crystal, space group, method, total magnetic moment per atom [μ_B/atom]
PuCaBr₆, "R-3, #148", r2SCAN+U, 0.50